Calculated properties

formula	space group	case	functional	remark	result
SiO2 on the (110) surface of Si0.75Ge0.25 constrained in plane to the silicon lattice	-	O atom (bonded to 2 Si at 1.61 to 1.62 Å with an angle of 153°; 2.5 Å from the defect's centre; 4.9 Å into the amorphous SiO2 from the other interface) at an O vacancy (charge 0; 5.5 Å into the amorphous SiO2 from the interface) in a stack	HSE06 ΔSCF	atoms' shifts narrowly missed their lab check; one small model of the interface	ΔBE(O 1s) vs. the interior mean of defect-free amorphous SiO2 -0.10 eV
hexagonal La2O3	P-3m1	F on O's site next to Sr on La's site, charge 0, on the O site with 6 La at 2.73 Å, atom: O with 3 La at 2.33 to 2.42 Å and 1 Sr at 2.40 Å, 2.4 Å from the defect	PBEsol ΔSCF on r2SCAN geometries	such values missed their lab check	oxygen 1s core-electron binding energy minus its value at the same site in the defect-free lattice -0.12 eV; O 1s XPS chemical shift vs. the mean of all oxygen sites in the defect-free crystal 0.00 eV
amorphous In-Zn mixed oxide with a molar In-to-Zn ratio of 1:5	-	O atom (neighbours Zn at 1.90 Å (which has 4 O), Zn at 1.93 Å (4 O), Zn at 2.02 Å (4 O), Zn at 2.15 Å (5 O); 2.83 Å from the defect) at interstitial H (charge -1; as H on metal; nearest metals Zn at 1.6 Å, Zn at 1.8 Å, Zn at 2.2 Å, Zn at 3.3 Å and Zn at 3.3 Å)	LAK ΔSCF on r2SCAN geometries	not checked against measurements; a learned potential made the glass; usually not the lowest form at this charge; includes a lasting rearrangement of the glass; without the cell's charged background, about 0.2 eV higher per unit of positive charge	ΔBE(O 1s) relative to the O mean in the defect-free film -0.47 eV
a-SiO2/β-Ga2O3(-201)	-	O atom (bonded to 2 Si at 1.62 Å with an angle of 165°; 5.5 Å from the defect's centre; 4.3 Å into the amorphous SiO2 from the interface) at an O vacancy (charge 0; 1.3 Å into the amorphous SiO2 from the interface) in a stack	PBEsol ΔSCF on HSE06 geometries	atoms' shifts narrowly missed their lab check; one small model of the interface; includes this model's interface dipole	O 1s CLS vs. the mean O 1s line in pristine β-Ga2O3 1.26 eV; initial-state part of the O 1s shift (relative to the mean line inside the β-Ga2O3 without the defect) -0.16 eV; final-state (screening) part of the O 1s shift (relative to the mean line inside the β-Ga2O3 without the defect) 1.42 eV
non-crystalline Al2O3 on (001)-oriented In2O3 in the bixbyite structure	-	O atom (bonded to 3 Al at 1.82 to 1.93 Å; 2.8 Å from the defect's centre; 4.6 Å into the amorphous Al2O3 from the interface) at an O vacancy (charge 0; 1.9 Å into the amorphous Al2O3 from the interface) in a stack	r2SCAN ΔSCF on HSE06 geometries	atoms' shifts narrowly missed their lab check; one small model of the interface; includes this model's interface dipole	core-level O 1s binding-energy shift (relative to the mean line inside the bixbyite In2O3 without the defect) 1.29 eV
clean (-111) face of ZrO2 in the monoclinic phase	-	O atom (bonded to C and Si) of intact adsorbed Si(OEt)4, at a coverage of 0.75/nm²	HSE06 ΔSCF on r2SCAN+rVV10 geometries	not checked against measurements	O 1s core-level shift relative to O bonded to C and Si in gas-phase TEOS -0.39 eV
monoclinic hafnium(IV) oxide	P2_1/c	tantalum dopant on a hafnium site adjacent to an yttrium dopant on a hafnium site (Ta_{Hf}–Y_{Hf}), charge 0, atom: O with 1 Ta at 1.91 Å, 1 Hf at 2.16 Å and 1 Y at 2.22 Å, 1.9 Å from the defect	HSE06 ΔSCF on r2SCAN geometries	such values missed their lab check	oxygen 1s core-electron binding energy minus its value at the same site in the defect-free lattice 0.12 eV; O 1s XPS chemical shift vs. the mean of all oxygen sites in the defect-free crystal -0.14 eV
1.5% biaxially compressed SiO2/Si(001)	-	added O atom (bonded to 2 Si at 1.62 Å with an angle of 155°; 8.1 Å into the Si from the interface) at interstitial O (charge 0; 8.1 Å into the Si from the interface) in a stack	PBEsol ΔSCF on HSE06 geometries	atoms' shifts narrowly missed their lab check; one small model of the interface; includes this model's interface dipole	ΔBE(O 1s) vs. the interior mean of defect-free amorphous SiO2 -1.88 eV; O 1s binding energy shift due to initial-state effects, relative to the line averaged over the interior of the amorphous SiO2 before the defect is introduced -0.20 eV; screening contribution to the O 1s binding-energy shift with respect to the average inside the a-SiO2 without the defect -1.68 eV
(101)-oriented α-cristobalite SiO2 with a single-silanol surface concentration of 4.9 × 10¹⁴ cm⁻²	-	O atom (in C2H6ClO3Si; bonded to O and Si) of the adsorbed product of the step O-SiMe2Cl* + O3 → O-SiMeCl(OOOMe)* (earlier: SiMe2Cl2 binds at O-H and loses Cl as HCl), at a coverage of 0.61/nm²	r2SCAN ΔSCF on r2SCAN+rVV10 geometries	not checked against measurements; the product may have lower forms; less sure, as electrons probably drifted into a level that the hole pulls down	ΔBE(O 1s) vs. O bonded to O in O3(g) -2.95 eV; final-state term of the O 1s CLS (ref. O bound to O in gas-phase O3) -1.72 eV
a-Al2O3/a-InGaZn4O7 stack	-	O atom (bonded to 1 Zn at 2.04 Å and 2 In at 2.11 to 2.16 Å; 2.8 Å from the defect's centre; 2.6 Å into the amorphous InGaZn4O7 from the interface) at interstitial O (charge -2; 2.2 Å into the amorphous InGaZn4O7 from the interface) in a stack	HSE06 ΔSCF	atoms' shifts narrowly missed their lab check; one small model of the interface; includes a wider rearrangement of the stack	O 1s core-level shift (CLS) referenced to the same atom in the defect-free cell -0.58 eV
amorphous In-Ga mixed oxide with a molar In-to-Ga ratio of 2:1	-	O atom (neighbours In at 2.16 Å (which has 5 O), In at 2.17 Å (5 O), In at 2.21 Å (5 O), In at 2.31 Å (6 O); 2.88 Å from the defect) at an O vacancy holding two H (charge 0; as two H on metals; the missing O was bonded to 4 In; nearest metals In at 2.2 Å, In at 2.2 Å, In at 2.3 Å, In at 2.4 Å and Ga at 3.7 Å)	HSE06 ΔSCF on r2SCAN geometries	not checked against measurements; a learned potential made the glass	ΔBE(O 1s) relative to the O mean in the defect-free film 0.43 eV
amorphous In-Zn mixed oxide with a molar In-to-Zn ratio of 1:3	-	O atom (neighbours Zn at 1.85 Å (which has 3 O), Zn at 1.89 Å (4 O), Zn at 1.89 Å (4 O); 3.74 Å from the defect) at an O vacancy (charge 0; the missing O was bonded to 1 In and 3 Zn; nearest metals Zn at 1.8 Å, Zn at 1.9 Å, In at 2.2 Å, Zn at 2.8 Å and Zn at 3.4 Å)	LAK ΔSCF on r2SCAN geometries	not checked against measurements; a learned potential made the glass	ΔBE(O 1s) relative to the O mean in the defect-free film 0.01 eV
HfO2/SiO2/strained-Si0.75Ge0.25(001) stack (Si in-plane lattice parameter)	-	O atom (bonded to 2 Si at 1.61 to 1.64 Å with an angle of 132°; 4.2 Å from the defect's centre; 0.8 Å into the amorphous SiO2 from the Si0.75Ge0.25/SiO2 interface at the channel's upper face) at a Si vacancy with added 2 H (charge -1; spin moment 1 μB; 2.5 Å into the Si0.75Ge0.25 from the Si0.75Ge0.25/SiO2 interface at the channel's upper face) in a stack	PBEsol ΔSCF on HSE06 geometries	atoms' shifts narrowly missed their lab check; one small model of the interface; the alloy is an ordered stand-in; the mean of any spin-split line	O 1s core-level shift (CLS) referenced to the mean binding energy within the a-SiO2 on the channel's upper side in the absence of the defect -0.70 eV
monoclinic HfO2(001)/amorphous SiO2 stack	-	O atom (bonded to 1 Si at 1.59 Å and 1 Hf at 1.96 Å with an angle of 154°; 3.2 Å from the defect's centre; 1.5 Å into the amorphous SiO2 from the interface) at an O vacancy with added 2 H (charge 0; 1.2 Å into the monoclinic HfO2 from the interface) in a stack	r2SCAN ΔSCF on HSE06 geometries	atoms' shifts narrowly missed their lab check; one small model of the interface; includes this model's interface dipole	O 1s binding energy shift with respect to the average peak position within the monoclinic HfO2 without the defect 0.08 eV
Si4O5N2/Si(001)	-	O atom (bonded to 2 Si at 1.63 to 1.65 Å with an angle of 168°; 5.4 Å from the defect's centre; 0.5 Å into the amorphous Si4O5N2 from the interface) at an N vacancy (charge -1; 1.6 Å into the amorphous Si4O5N2 from the interface) in a stack	PBEsol ΔSCF on HSE06 geometries	atoms' shifts narrowly missed their lab check; one small model of the interface	O 1s core-level shift (CLS) referenced to the same atom in the defect-free cell -0.23 eV; contribution of initial-state effects to the oxygen 1s XPS shift compared with the same atom without the defect -0.20 eV; final-state term of ΔEB(O 1s) relative to the same atom in the defect-free model -0.03 eV
pristine Al(111)	-	O atom (bonded to Ru, and to Al of the surface; one of 3 alike) of intact adsorbed RuO4, at a coverage of 0.91/nm²	PBEsol ΔSCF on r2SCAN+rVV10 geometries	not checked against measurements; at best metastable, as a reacted form is lower	O 1s binding energy shift relative to O bonded to Ru in gas-phase RuO4 (work function of the adsorbate-free surface added) -5.58 eV
a-In–Ga–Zn–O with cation ratio In:Ga:Zn = 2:1:1	-	O atom (of those within 4 Å) whose 1s level changes most at an O vacancy (charge +2)	r2SCAN ΔSCF	not checked against measurements; a learned potential made the glass; without the cell's charged background, about 0.2 eV higher per unit of positive charge; some sites aren't minima in HSE06; some sites include a lasting rearrangement of the glass	average O 1s chemical shift from the mean oxygen binding energy in the defect-free film (34 sites) 0.39 eV; lowest of 34 site-resolved oxygen 1s binding-energy shifts, with the oxygen mean in the defect-free film taken as zero -1.02 eV; ΔBE(O 1s) relative to the O mean in the defect-free film (max of 34 sites) 1.11 eV; mean core-level binding-energy shift ΔEB of O 1s (4 sites bonded to 2 In and 1 Ga, zero at the O average of the defect-free film) 0.38 eV; mean shift in O 1s core-electron binding energy (ΔCEBE) across the 4 sites whose first coordination shell is 2 In, 1 Ga and 1 Zn, measured from the O average in the defect-free film 0.58 eV
GeO2/Ge(001)	-	O atom (bonded to 1 H at 1.00 Å and 2 Ge at 1.81 to 2.06 Å; bonded to the added H; 1.9 Å into the amorphous GeO2 from the interface) at interstitial H (charge -1; 1.0 Å into the amorphous GeO2 from the interface) in a stack	PBEsol ΔSCF on HSE06 geometries	atoms' shifts narrowly missed their lab check; one small model of the interface; includes a wider rearrangement of the stack; atoms move off their sites; the H stays a proton, with its electrons on the stack's own atoms	O 1s core-level shift (CLS) referenced to the same atom in the defect-free cell 0.68 eV; contribution of initial-state effects to the oxygen 1s XPS shift compared with the same atom without the defect 0.50 eV; final-state term of ΔEB(O 1s) relative to the same atom in the defect-free model 0.18 eV
bare Cu(100)	-	O atom (bonded to H and C) of intact adsorbed acetic acid, coverage 0.99 per nm²	r2SCAN ΔSCF on r2SCAN+rVV10 geometries	not checked against measurements	O 1s CLS with the bare substrate's work function added, vs. gaseous AcOH (O site bonded to H and C) -1.87 eV; initial-state part of the O 1s shift (relative to O bonded to H and C in gaseous AcOH, after adding the adsorbate-free surface's work function) 1.13 eV; final-state (screening) part of the O 1s shift (relative to O bonded to H and C in gaseous AcOH, after adding the adsorbate-free surface's work function) -3.00 eV
amorphous Al2O3 film with TaN(001) top and bottom electrodes	-	O atom (bonded to 4 Al at 1.87 to 2.10 Å; 5.4 Å into the amorphous Al2O3 from the electrode's outer plane) in a stack	PBEsol ΔSCF on r2SCAN geometries	atoms' shifts narrowly missed their lab check; one small model of the interface; the stack has a lower, rebuilt form; the shift's zero is unsure by a few tenths of an eV	O 1s peak shift toward higher binding energy from the average position in a-Al2O3 at 3 to 5.5 Å from the metal surface -0.02 eV; initial-state O 1s core-level BE shift (zero at the mean line 3–5.5 Å from the metal in amorphous Al2O3) 0.00 eV; O 1s final-state shift vs. the mean BE in a-Al2O3 at 3–5.5 Å from the metal -0.02 eV
clean In0.5Ga0.5As(110)	-	O atom (bonded to C, and to Ga of the surface) of intact adsorbed HCOOH, at a coverage of 0.69/nm²	r2SCAN ΔSCF on r2SCAN+rVV10 geometries	not checked against measurements; the alloy is an ordered stand-in; less sure, as electrons probably drifted into a level that the hole pulls down	O 1s binding energy shift relative to O bonded to C in gas-phase HCOOH -1.07 eV; final-state contribution to the O 1s core-level shift relative to O bonded to C in gas-phase HCOOH -2.81 eV
amorphous In-Ga mixed oxide with a molar In-to-Ga ratio of 1:1	-	O atom (neighbours Ga at 1.86 Å (which has 4 O), In at 2.12 Å (5 O), In at 2.14 Å (5 O); 2.19 Å from the defect) at an O vacancy (charge +2; the missing O was bonded to 1 In and 2 Ga; nearest metals Ga at 1.8 Å, Ga at 2.3 Å, In at 2.5 Å, In at 3.1 Å and In at 3.4 Å)	LAK ΔSCF on r2SCAN geometries	not checked against measurements; a learned potential made the glass; without the cell's charged background, about 0.2 eV higher per unit of positive charge	ΔBE(O 1s) relative to the O mean in the defect-free film 0.44 eV